Simulation summary

## La3Si4 [Immm]
r2SCAN results
R(450 nm): 37 %
R(550 nm): 48 %
R(633 nm): 49 %
R(650 nm): 49 %

## Fr2TaBr6 [Fm-3m]
r2SCAN+rVV10 results
net magnetization: 0.1 μ_B/atom